Calculated properties

Within r2SCAN meta-GGA, Al at the Si position paired with Mg at the Si position in quartz (SiO2) (space group P3_221) (minimum-energy configuration at every charge state) (remark: depends on the cell's size; not checked against measurements) is found to have a relaxation volume (charge state -1, electron reservoir at the VBM) of 25.3 Å3, a relaxation volume for q = -1, EF at the CBM of 10.4 Å3, a dE_f/dε_∥ ((001) biaxial strain, tension positive, charge state -1, EF = E_VBM) of -172 meV/%, a strain sensitivity of the defect formation energy under [100] uniaxial tensile stress, signed minimum over orientations (q = -1, Fermi level at VBM) of -111 meV/% and a maximum strain derivative of the defect formation energy over orientations, uniaxial tension along [100], charge state -1, Fermi level at the VBM of -9 meV/%.
Within r2SCAN meta-GGA, an In atom (bonded to 5 O; 3.64 Å from the defect) at an O vacancy with one H 3.6 Å away (charge -1; as H on metal; the missing O was bonded to 2 In and 1 Zn; the metals nearest to the vacant site are In at 1.6 Å, In at 2.1 Å, In at 2.2 Å, Zn at 2.6 Å and Zn at 3.1 Å) in amorphous oxide with a metal composition of In:Ga:Zn = 3:1:1 (remark: not checked against measurements; a learned potential made the glass; it may ionize in a larger cell; metals trap two of the electrons, and in HSE06 such forms are almost never as stable as charge +1; without the cell's charged background, about 0.2 eV higher per unit of positive charge; with the core hole its sign may differ) is found to have an initial-state indium 1s core-electron binding energy minus its mean value in the film without defects of -0.20 eV and an initial-state indium 1s core-electron binding energy minus that of the same atom without the defect of -0.02 eV.
gallium on the aluminum site near the Al2O3/GaN(0001) interface (interface 1 between GaN (Ga face, (0001)) and amorphous Al2O3, 1.7 Å into the Al2O3, 5 O nearest neighbours) was studied in HSE06 hybrid DFT (remark: one site in one model), where its net magnetic moment (spin only) in charge state 0 equals 0.00 μB, its nearest-neighbour distance of the Ga atom (Ga–O), q = 0 equals 1.827 Å and its q_IAO(Ga), charge state 0 equals 1.17 e.
Within rev-vdW-DF2, the band of the antisymmetric C-H stretch of CH3 bonded to N (2 modes per cell) at the reacting site after the step SiMe3(NMe2) → SiMe3* + NMe2* on bare Al(111) (1.1 nm² cell) (remark: not checked against measurements; the product may have lower forms) is found to have a per-cell infrared absorption intensity for light polarized normal to the surface of 11 km/mol.
gaseous Rh(thd) (name: (2,2,6,6-tetramethyl-3,5-heptanedionato)rhodium) was studied in G0W0@ωB97X-D3(BJ)//ωB97X-D3(BJ) (remark: not checked against measurements; a ground state's spin is unsure; spin-contaminated), where its EB of occupied level 19 (numbered from the HOMO, degenerate levels grouped) equals 15.7 eV, its EB of occupied level 20 (numbered from the HOMO, degenerate levels grouped) equals 16.1 eV, its EB of occupied level 21 (numbered from the HOMO, degenerate levels grouped) equals 16.5 eV, its EB of occupied level 22 (numbered from the HOMO, degenerate levels grouped) equals 16.9 eV, its EB of occupied level 23 (numbered from the HOMO, degenerate levels grouped) equals 17.5 eV and its EB of occupied level 24 (numbered from the HOMO, degenerate levels grouped) equals 19.2 eV.
Within LDA on r2SCAN+rVV10 geometries, a free-standing (011) film of 8 cation layers cut from polar orthorhombic (Pca21) HfO2 (polar axis c, with 4 H2O taken up on each face and 1 × (H⁺ taken off on the positive face and H⁺ added on the negative face) per 37 Å² cell) (remark: not checked against measurements; some molecules are loosely bound and turn easily; sensitive to the arrangement of H) is found to have a vacuum level step across the film (positive-polarization side minus negative-polarization side) of 0.70 eV.
Within r2SCAN on r2SCAN+rVV10 geometries, a surface Ir atom (bonded to 9 Ir, and to Ni of the adsorbate; level with the adsorbate-free surface's top heavy atom) beside the adsorbed product of the step Ni(CO)4 → Ni(CO)3* + CO* on bare Ir(111) (coverage 0.98 per nm²) (remark: the product may have lower forms) is found to have a ground-state Bader charge of Ir of -0.12 e and an Ir Bader charge (core-hole state, incl. hole charge) of -0.28 e.
Within transition-state theory with Eckart tunneling on PW6B95-D3(BJ)//ωB97X-D3(BJ), the gas-phase abstraction by NH2 from the copper amidinate Cu(iPr-amd), yielding Cu(CH3CH(CH3)NC(CH2)NCH(CH3)CH3) and NH3 (iPr-amd: N,N'-diisopropylacetamidinate) (remark: not checked against measurements; overstated, as the saddle lies below the reactants; the pair may be trapped as a complex) is found to have a log₁₀ of the second-order rate constant (cm³ molecule⁻¹ s⁻¹) in the infinite-pressure limit at 100 °C of -14.2, a log₁₀ of the second-order rate constant (cm³ molecule⁻¹ s⁻¹) in the infinite-pressure limit at 200 °C of -14.3, a log₁₀ of the second-order rate constant (cm³ molecule⁻¹ s⁻¹) in the infinite-pressure limit at 300 °C of -14.3 and a log₁₀ of the second-order rate constant (cm³ molecule⁻¹ s⁻¹) in the infinite-pressure limit at 400 °C of -14.3.
AlCl2F on Al-terminated ZrAl3(110) with the ZrAl₃-type (D0₂₃) structure was studied in detailed balance with unit sticking on RPBE//rev-vdW-DF2 (remark: the same calculation in rev-vdW-DF2 missed its lab check on binding energies), where its log10 k_des(200 °C) in s⁻¹ equals 1.4, its log10 k_des(300 °C) in s⁻¹ equals 4.1 and its log10 k_des(400 °C) in s⁻¹ equals 5.9.
Mo at the In position paired with a native O interstitial in bixbyite In2O3 (space group Ia-3) (charge 0, C1 symmetry, local vibrational mode: the highest of 6) was studied in r2SCAN meta-GGA, where its fractional contribution of the defect's oxygen atom to the kinetic energy of the mode equals 0.61, its normalised kinetic energy distribution (KED) weight in the mode for a neighbouring O atom 2.39 Å away from the defect's O equals 0.17, its normalised kinetic energy distribution (KED) weight in the mode for a neighbouring O atom 2.49 Å away from the defect's O equals 0.06, its kinetic energy fraction of the mode localized on a Mo neighbor at 1.82 Å from the defect O equals 0.05, its normalised kinetic energy distribution (KED) weight in the mode for a neighbouring O atom 2.31 Å away from the defect's O equals 0.03 and its normalised kinetic energy distribution (KED) weight in the mode for a neighbouring O atom 2.65 Å away from the defect's O equals 0.03.
Within r2SCAN meta-GGA, interstitial Mo in α-Al2O3 (space group R-3c) (net spin 2 μB at charge +2 and 1 μB at charge +1) (remark: this method missed its lab check) is found to have a (2+/+) CTL above the VBM of 4.38 eV and a (2+/+) CTL below the CBM of 2.77 eV.
Within PBEsol on HSE06 geometries, In at the Sn position in cassiterite (SnO2) (charge 0, spin 1/2, about Cs symmetry, nucleus: In with 6 O at 2.09 to 2.29 Å, part of the defect, 2.29 Å from the atom with the most spin) (remark: the isotropic part lacks core polarization) is found to have a ¹¹⁵In isotropic hyperfine constant of -52.0 MHz and a ¹¹⁵In dipolar hyperfine coupling T (A∥ = A_iso + 2T) of -1.00 MHz.
Within harmonic transition-state theory on RPBE//rev-vdW-DF2, dissociation of adsorbed WCl6 into WCl5* and Cl* on Si-terminated WSi2(112) (tetragonal phase) bearing 3.2 N(CH3)2 per nm² (simulation cell of 1.24 nm² in the surface plane) (remark: any barrier to entering the layer is left out; may be too fast, as any rise to the separated fragments isn't counted) is found to have a log₁₀ of the reaction probability per gas-surface collision at 300 °C, without blocking by the layer of -2.4.
Within binary-encounter-Bethe (BEB) theory on G0W0 levels//ωB97X-D3(BJ), gaseous SiI3 (name: triiodosilyl radical) (remark: this method missed its lab check) is found to have a total electron ionization (EI) cross-section maximum of 20.3 Å².
Within r2SCAN+rVV10, one H2 molecule in Si52N56H16 model of Si-rich a-SiN:H with 13% hydrogen content (lowest-energy site in one cell, centered 2.73 Å from the nearest atom of the pristine glass, shortest H–H contact 2.65 Å) (remark: not checked against measurements; the glass is a bond-switching model) is found to have a gas insertion energy E_ins (w.r.t. the free gas, negative for binding) of -0.15 eV and a ZPE correction to the solution energy of 0.06 eV.
Within PBE0-D3(BJ)//ωB97X-D3(BJ), the gas-phase dissociative electron attachment e⁻ + V(NtBu)H3 → VH3 + NtBu⁻ (remark: not checked against measurements; the double hybrid and the other functionals disagree) is found to have a 0 K thermochemical threshold energy of 3.75 eV.
the equilibrium [Ba(H2O)9]²⁺ + C10H12N2O8⁴⁻ ⇌ [Ba(C10H12N2O8)(H2O)2]²⁻ + 7 H2O in aqueous solution (ligand, in any protonation state: ethylenediaminetetraacetate) was studied in LC-ωPBE-D3(BJ)/SMD//B3LYP-D4 with no outer waters (remark: the same calculation in ωB97M-V/SMD missed its lab check; the method's mean absolute error on like measurements is 10.4 log units), where its log10 of the stability constant at 25 °C equals 27.7.
Within r2SCAN molecular dynamics, the recoil ejection of Mg from the surface of fluorinated MgO(111), with 13.1 bridging F per nm² (Mg kicked along the outward surface normal, bonded by 3 Mg-O and 3 Mg-F bonds, 0.96 Å beneath the topmost atom, 0.91 nm² supercell, T = 0 K) (remark: not checked against measurements) is found to have an estimated outward kinetic energy Ek retained by the magnesium atom after ejection by a recoil of 16.58 eV of 0.82 eV and an estimated outward kinetic energy Ek retained by the magnesium atom after ejection by a recoil of 18 eV of 2.40 eV.
Within HSE06 ΔSCF on r2SCAN geometries, an O atom (of a hydroxyl; neighbours In at 2.17 Å (which has 6 O), In at 2.25 Å (6 O), In at 2.25 Å (5 O); H at 0.987 Å; 0.99 Å from the defect) at interstitial H (charge +1; as a hydroxyl; nearest metals In at 2.6 Å, In at 2.7 Å, In at 2.7 Å, In at 2.8 Å and In at 2.8 Å) in In-Zn-O in the amorphous phase (In:Zn at. ratio 5:1) (remark: a learned potential made the glass; without the cell's charged background, about 0.2 eV higher per unit of positive charge) is found to have an O 1s binding energy relative to the average for oxygen in the defect-free film of 1.63 eV.
A Ga atom (neighbours O at 1.79, 1.84 and 1.89 Å; nearest metal Zn at 2.78 Å; 1.64 Å from the defect) with the most spin in its sphere at an O vacancy holding one H (charge 0; as H on metal; the missing O was bonded to 1 In, 1 Ga and 2 Zn; nearest metals Ga at 1.6 Å, In at 2.0 Å, Zn at 2.6 Å, Zn at 2.7 Å and Zn at 2.7 Å) in amorphous In-Ga-Zn oxide (In:Ga:Zn = 5:1:6) was studied in LAK on r2SCAN geometries (remark: a learned potential made the glass; it may ionize in a larger cell; this form is never the stable one in HSE06), where its l = 0 component of the spin population in the atom's PAW augmentation sphere equals 0.064 electrons, its p contribution to the atom's net spin in its projector augmented-wave (PAW) sphere equals 0.086 electrons and its d spin density integrated over the atom's PAW sphere equals 0.009 electrons.
Within r2SCAN+rVV10 on r2SCAN geometries, one impact of a neutral 5 eV O atom on amorphous Si3N4 bearing fluorine and NH in a rearranged geometry (incident at 0° to the surface normal, trajectory 1.77 Å from H (height 0.7 Å above the top) and 1.30 Å from a top-level N, 0 K slab, snapshot at peak projectile force) (remark: not checked against measurements; one trajectory, not a mean; a learned potential made the glass) is found to have a potential energy with respect to the substrate at rest and the projectile at infinite separation of 1.26 eV.
Within HSE06 hybrid DFT, a vacant O site paired with H at an interstitial site in zircon-type ZrSiO4 (charge 0, spin 1/2, about Cs symmetry, nucleus: Zr with 7 O at 2.14 to 2.29 Å, with the most spin) (remark: this charge is never the stable one) is found to have a spin density integrated over the atom's Voronoi cell of 0.473 electrons, a local s-channel spin population (PAW-sphere projection) of 0.047 electrons, a l = 1 component of the spin population in the atom's PAW sphere of 0.001 electrons, a d-projected spin magnetization within the atom's PAW sphere of 0.359 electrons and an atomic f spin population ρf (PAW sphere) of 0.001 electrons.
the reaction Hf(NH2)F3* → Hf(NH)F3* + H* on Hf/N-terminated HfN(100) was studied in harmonic transition-state theory on r2SCAN+rVV10//rev-vdW-DF2 (remark: the same calculation in rev-vdW-DF2 missed its lab check on barriers; the barrier may be too low, as DFT didn't follow the whole path), where its log10 k_fwd (s⁻¹) at 200 °C equals 5.0, its log10 k_fwd (s⁻¹) at 300 °C equals 6.5, its log10 k_fwd (s⁻¹) at 400 °C equals 7.5 and its log10 of the backward rate constant in site⁻¹ s⁻¹ at 300 °C and unit coverages equals -0.6.
Within ωB97X-D3(BJ), the pre-reactive complex for the protonolysis reaction InCl2F + HF → InClF2 + HCl in the gas phase (in the singlet electronic state) is found to have a hydrogen–chlorine distance for the bond that the reaction forms of 2.46 Å and a hydrogen-chlorine bond order from Mayer analysis for the bond that the reaction forms of 0.06.